Calculated properties

Q: What does r²SCAN give for cubic Laves phase Ir$_{2}$Y?
A: The Ir–Ir nearest-neighbor distance is 2.67 Å and the shortest Y–Ir distance is 3.13 Å.

Task: estimate the r²SCAN result for a random alloy of Lu0.75Gd1.25O3 [Ia-3].
Answer: energy of mixing 9.2 meV per atom, interaction parameter Ω 0.098 eV per shared site, mass per unit volume 8.30 g/cm3 and volume expansion relative to Vegard's rule 0.0 %